DFT results

## hcp Ru Σ7 (21$\bar{3}$0)[0001] symmetrical tilt grain boundary with Zr impurity, solute on the most highly compressed Ru site, 0.61 nm² of boundary per solute atom
DFT-r2SCAN results
remark: this method missed its lab check
solute segregation energy, referenced to a substitutional site in bulk Ru (negative values favour segregation): -0.32 eV